MgCdZn4O6 (No. 143), biaxial ε∥ = +3%, (0001) plane; DFT (PBEsol); volume: 12.8 Å³/atom